Calculated properties

According to rev-vdW-DF2, Pb substituting for In in HfPdIn in P31m (1 in 9) has a density of electronic states g(E) within roughly 0.4 eV on either side of the Fermi level of 0.488 states/eV per atom.
According to SG4, La substituting for Hf in Hf2S in P63/mmc (1 in 16) has a density of electronic states g(E) within roughly 0.4 eV on either side of the Fermi level of 0.499 states/eV per atom.
At the GGA-PBEsol level, Co2NiCu3Al6 in Cm shows a density of electronic states g(E) within roughly 0.4 eV on either side of the Fermi level of 0.362 states/eV per atom and a degree of spin polarisation around EF of -2.07 %.
At the GGA-PBEsol level, Ag3Au5Ga6 in Amm2 shows a density of electronic states g(E) within roughly 0.4 eV on either side of the Fermi level of 0.361 states/eV per atom.
At the HSE level, a neutral H interstitial defect (H_i) in CuO in I4/m, No. 87 (supercell of 32 atoms) shows a density of electronic states g(E) within roughly 0.4 eV on either side of the Fermi level of 0.364 states/eV per atom.
At the GGA-PBEsol level, a substitutional Mn impurity at the Rh site (MnRh) in AlCuRhSc in F-43m, No. 216 (1 in every 8 substituted) shows a density of electronic states g(E) within roughly 0.4 eV on either side of the Fermi level of 0.604 states/eV per atom, a degree of spin polarisation around EF of -7.76 %, a net spin magnetic moment per cell of 2.212 Bohr magnetons and a highest spin magnetic moment among all atomic sites of 2.077 Bohr magnetons.
At the HSE level, a substitutional Zr impurity at the Nb site (ZrNb) in NbS in P3m1, No. 156 (1 in every 18 substituted) shows a density of electronic states g(E) within roughly 0.4 eV on either side of the Fermi level of 0.485 states/eV per atom.
At the r2SCAN+D3(BJ) level, neutral Al on the Cu site (AlCu) in Al6CuPt2 in Immm, No. 71 (supercell of 36 atoms) (remark: doubtful) shows a density of electronic states g(E) within roughly 0.4 eV on either side of the Fermi level of 0.362 states/eV per atom.
According to DFT-LDA, Ir2TaMg in P4/mmm, No. 123 has a density of electronic states g(E) within roughly 0.4 eV on either side of the Fermi level of 0.582 states/eV per atom.
According to r²SCAN, Si7C in Pm, No. 6 has a density of electronic states g(E) within roughly 0.4 eV on either side of the Fermi level of 0.072 states/eV per atom.
At the GGA-PBEsol level, a substitutional B impurity at the N site (BN) (site 2 of 5) in TiZrHf3N5 in R3m, No. 160 (1 in every 20 substituted) shows a density of electronic states g(E) within roughly 0.4 eV on either side of the Fermi level of 0.318 states/eV per atom.
According to GGA-PBEsol, a neutral Ga-on-Al antisite (site 2 of 2) in Ga2Al2AsSb3 in P3m1 (32-atom cell) has a density of electronic states g(E) within roughly 0.4 eV on either side of the Fermi level of 0.051 states/eV per atom.